Computed values

1. GaN in the flat-layer P6_3/mmc-type hexagonal structure (planarity imposed), 16.7% of cation sites occupied by B, clamped to the wurtzite phase's (0001) plane at -1% biaxial strain, one quasi-random Ga40B8N48 cell: r²SCAN+rVV10 effective coordination number of Ga 3.2, average bond length l_av of Ga 1.852 Å, effective coordination number of B 3.0, average bond length l_av of B 1.475 Å, effective coordination number of N 2.4, average bond length l_av of N 1.700 Å
2. body-centered cubic tantalum, vacancy-assisted diffusion of substitutional Sn on Ta sites, path: the lowest for long-range travel: RPBE (remark: a rival form or path lies close; the same calculation in PBEsol missed its lab check) migration volume (positive if pressure raises the barrier) 0.5 Å3, lowest slope of migration energy vs. tensile biaxial strain in the (110) plane among hop orientations -57 meV/%, biaxial strain sensitivity of the activation energy for migration, (110) plane, tension positive, signed maximum over orientations 37 meV/%, lowest (signed) strain coefficient of the migration energy among orientations, under uniaxial tension along [100] -8 meV/%, (∂E_m/∂ε)_max over orientations, uniaxial stress along [100], tension positive 2 meV/%
3. Sc at the Σ11 (113)[1-10] symmetric tilt grain boundary in fcc Ir, one solute atom per 0.86 nm²: r2SCAN (remark: only its sign was checked against measurements) Rice-Wang strengthening energy per solute atom (positive = strengthening, negative = embrittling), solute left at its as-cleaved site -0.52 eV, change in work of separation per area, solute retained at the site exposed by cleavage -0.10 J m-2
4. F⁻ + RuF4⁺ ion-pair channel of gas-phase RuF5 under electron impact: PBE0-D3(BJ)//ωB97X-D3(BJ) (remark: not checked against measurements; a ground state's spin is unsure) 0 K thermochemical limit for the reaction 10.94 eV
5. ferroelectric Pca2_1 Hf0.5Zr0.5O2(001) film sandwiched between N-terminated NbN(111) electrodes under short-circuit conditions, 8 cation planes thick, ordered alloy, rock-salt NbN strained to fit the film, abrupt single-domain model, polarization counted from cubic fluorite, planes counted from the interface that the polarization points away from: r²SCAN+rVV10 (remark: not checked against measurements; an electrode reconstructed) average Bader charge of the cations in cation plane 1 2.62 e, average Bader charge of the cations in cation plane 2 2.66 e, average Bader charge of the cations in cation plane 3 2.66 e, average Bader charge of the cations in cation plane 4 2.66 e, average Bader charge of the cations in cation plane 5 2.67 e, average Bader charge of the cations in cation plane 6 2.67 e
6. rhombohedral LaNi2Si [R-3m]: HSE06 (remark: not checked against measurements) (ρ₀λ)_a, constant mean free path 9.24 ×10⁻¹⁶ Ω m², ρλ along the c axis at constant λ 25.5 ×10⁻¹⁶ Ω m², direction-averaged ρ₀λ product (constant mean free path approximation) 11.7 ×10⁻¹⁶ Ω m²
7. monoclinic Al7BN8 [Cm], C_{N}, an ordered alloy, on the 2a site with 1 B + 3 Al neighbours at a mean 1.83 Å: r²SCAN with HSE06 band edges (remark: such peaks were too low in GaN; this method missed its lab check on levels) PL band maximum ħω_max for radiative capture of a CBM electron in charge state 0 2.35 eV
8. clean (0001) surface of cobalt, reaction Mo(C6H6)2 → C12H11Mo* + H* (by C-H scission), 0.84 nm² cell: optB88-vdW//r²SCAN+rVV10 (remark: r2SCAN+rVV10 missed its lab check on barriers; a higher saddle may lie on the way; crowded by its periodic images; the adsorbed molecule has a nearly broken bond) activation energy from the adsorbed state 1.02 eV